Relaxed structures from a DFT study of the reaction GaCl2* → GaCl* + Cl* (decomposition of an adsorbed fragment; the group's Cl moves to a surface N atom that is two bonds from its site, and its Ga atom bonds to a surface Ga atom that is three or more bonds from its site) at two bonded surface atoms (Ga-H and N-GaCl2) on otherwise clean GaN(10-10)

They can include metastable forms and reference structures, such as a clean host or a free molecule. Learned potentials proposed many of the starting structures, and made any amorphous part.

A slab (Cl2Ga49H17N48), relaxed in r2SCAN+rVV10 with the first 48 atoms held:
116
Lattice="12.7076 0 0 0 10.3482 0 0 0 25" pbc="T T F"
H 0 4.658 6
H 3.177 4.658 6
H 6.354 4.658 6
H 9.531 4.658 6
H 0 9.832 6
H 3.177 9.832 6
H 6.354 9.832 6
H 9.531 9.832 6
H 0 2.281 6.529
H 3.177 2.281 6.529
H 6.354 2.281 6.529
H 9.531 2.281 6.529
H 0 7.455 6.529
H 3.177 7.455 6.529
H 6.354 7.455 6.529
H 9.531 7.455 6.529
Ga 0 0 7.483
Ga 3.177 0 7.483
Ga 6.354 0 7.483
Ga 9.531 0 7.483
N 0 1.949 7.483
N 3.177 1.949 7.483
N 6.354 1.949 7.483
N 9.531 1.949 7.483
Ga 0 5.174 7.483
Ga 3.177 5.174 7.483
Ga 6.354 5.174 7.483
Ga 9.531 5.174 7.483
N 0 7.123 7.483
N 3.177 7.123 7.483
N 6.354 7.123 7.483
N 9.531 7.123 7.483
Ga 1.589 2.587 8.4
Ga 4.765 2.587 8.4
Ga 7.942 2.587 8.4
Ga 11.119 2.587 8.4
N 1.589 4.536 8.4
N 4.765 4.536 8.4
N 7.942 4.536 8.4
N 11.119 4.536 8.4
Ga 1.589 7.761 8.4
Ga 4.765 7.761 8.4
Ga 7.942 7.761 8.4
Ga 11.119 7.761 8.4
N 1.589 9.71 8.4
N 4.765 9.71 8.4
N 7.942 9.71 8.4
N 11.119 9.71 8.4
N 1.594 1.933 10.225
N 4.75 1.917 10.206
N 7.943 1.928 10.218
N 11.112 1.933 10.23
Ga 4.734 5.144 10.212
Ga 7.965 5.149 10.212
N 1.602 7.094 10.235
N 4.762 7.098 10.212
N 7.951 7.103 10.212
N 11.12 7.096 10.23
Ga 1.594 10.309 10.248
Ga 4.752 10.306 10.241
Ga 7.947 10.315 10.238
Ga 11.122 10.309 10.248
Ga 1.6 5.129 10.269
Ga 11.116 5.131 10.267
N 6.354 4.477 11.037
Ga 6.325 2.533 11.114
Ga 0.006 2.583 11.114
Ga 3.196 2.579 11.15
Ga 9.518 2.587 11.115
Ga 0.011 7.758 11.119
Ga 6.348 7.799 11.075
Ga 9.531 7.767 11.114
N 6.356 9.72 11.136
N -0.001 4.522 11.186
N 3.207 4.527 11.218
N 9.499 4.53 11.223
Ga 3.196 7.754 11.153
N 0 9.696 11.161
N 3.174 9.687 11.16
N 9.531 9.704 11.166
Ga 6.323 5.16 12.775
N 6.367 7.08 12.888
N 3.189 1.917 12.984
N 6.324 1.922 12.976
N 9.502 1.939 13.025
N 12.696 1.908 13.007
N 0.008 7.076 13.018
N 9.522 7.083 13.023
Ga 0.008 5.13 13.118
Ga 9.506 5.157 13.146
N 3.22 7.058 13.055
Ga 0.006 10.304 13.086
Ga 3.194 10.307 13.086
Ga 6.337 10.316 13.07
Ga 9.518 10.315 13.091
Ga 3.216 5.117 13.153
Ga 1.604 2.697 13.64
Ga 7.885 2.697 13.641
Ga 7.914 7.91 13.621
Ga 11.125 7.907 13.649
Ga 11.117 2.727 13.653
Ga 1.617 7.889 13.657
Ga 4.824 7.853 13.79
N 1.607 4.493 13.915
N 4.913 4.483 13.926
N 11.097 4.52 13.92
N 1.594 9.683 13.875
N 4.773 9.67 13.852
N 7.929 9.697 13.874
N 11.113 9.7 13.88
Ga 4.743 2.505 14.018
N 7.781 4.555 13.973
Ga 6.232 4.824 15.317
H 4.702 2.02 15.48
Cl 5.746 6.982 15.941
Cl 6.682 3.709 17.076

A slab (Cl2Ga49H17N48), relaxed in r2SCAN+rVV10 with the first 48 atoms held:
116
Lattice="12.7076 0 0 0 10.3482 0 0 0 25" pbc="T T F"
H 0 4.658 6
H 3.177 4.658 6
H 6.354 4.658 6
H 9.531 4.658 6
H 0 9.832 6
H 3.177 9.832 6
H 6.354 9.832 6
H 9.531 9.832 6
H 0 2.281 6.529
H 3.177 2.281 6.529
H 6.354 2.281 6.529
H 9.531 2.281 6.529
H 0 7.455 6.529
H 3.177 7.455 6.529
H 6.354 7.455 6.529
H 9.531 7.455 6.529
Ga 0 0 7.483
Ga 3.177 0 7.483
Ga 6.354 0 7.483
Ga 9.531 0 7.483
N 0 1.949 7.483
N 3.177 1.949 7.483
N 6.354 1.949 7.483
N 9.531 1.949 7.483
Ga 0 5.174 7.483
Ga 3.177 5.174 7.483
Ga 6.354 5.174 7.483
Ga 9.531 5.174 7.483
N 0 7.123 7.483
N 3.177 7.123 7.483
N 6.354 7.123 7.483
N 9.531 7.123 7.483
Ga 1.589 2.587 8.4
Ga 4.765 2.587 8.4
Ga 7.942 2.587 8.4
Ga 11.119 2.587 8.4
N 1.589 4.536 8.4
N 4.765 4.536 8.4
N 7.942 4.536 8.4
N 11.119 4.536 8.4
Ga 1.589 7.761 8.4
Ga 4.765 7.761 8.4
Ga 7.942 7.761 8.4
Ga 11.119 7.761 8.4
N 1.589 9.71 8.4
N 4.765 9.71 8.4
N 7.942 9.71 8.4
N 11.119 9.71 8.4
N 1.573 1.918 10.205
N 4.769 1.927 10.219
N 7.944 1.929 10.226
N 11.128 1.935 10.226
Ga 1.564 5.148 10.215
Ga 4.79 5.144 10.216
N 1.583 7.103 10.211
N 4.773 7.097 10.211
N 7.928 7.097 10.237
N 11.118 7.092 10.227
Ga 1.576 10.306 10.241
Ga 4.774 10.311 10.238
Ga 7.942 10.302 10.247
Ga 11.12 10.312 10.247
Ga 7.941 5.135 10.267
Ga 11.133 5.127 10.271
Ga 3.15 2.538 11.102
Ga 0.019 2.583 11.144
Ga 6.354 2.586 11.106
Ga 9.54 2.584 11.118
N 3.178 4.48 11.053
Ga 3.186 7.798 11.075
Ga 9.526 7.757 11.12
Ga 12.706 7.762 11.117
N 3.179 9.72 11.132
N 0.038 4.529 11.225
N 6.328 4.528 11.221
N 9.534 4.522 11.187
Ga 6.333 7.757 11.152
N 6.355 9.693 11.159
N 9.531 9.695 11.161
N 12.701 9.696 11.163
Ga 3.163 5.165 12.801
N 3.184 7.081 12.883
N 0.028 1.938 12.995
N 3.136 1.917 12.971
N 6.353 1.911 13
N 9.536 1.907 13.011
N 0.005 7.056 13.017
N 9.527 7.074 13.019
Ga 9.547 5.129 13.12
Ga 6.341 5.152 13.149
N 6.308 7.081 13.058
Ga 0.01 10.326 13.095
Ga 3.183 10.306 13.067
Ga 6.335 10.285 13.081
Ga 9.53 10.302 13.086
Ga 0.052 5.124 13.164
Ga 4.735 2.645 13.596
Ga 7.948 2.717 13.648
Ga 1.613 7.881 13.602
Ga 11.127 7.899 13.648
Ga 11.141 2.703 13.665
Ga 7.925 7.892 13.658
Ga 4.699 7.87 13.824
N 1.598 9.659 13.824
Ga 1.586 2.598 13.948
N 4.642 4.483 13.942
N 7.933 4.508 13.921
N 11.15 4.501 13.922
N 4.755 9.702 13.873
N 7.937 9.688 13.876
N 11.124 9.691 13.876
N 1.776 4.553 13.998
Ga 3.256 4.781 15.38
Cl 3.883 7.008 15.898
Cl 1.447 1.902 16.004
H 3.291 4.13 16.755
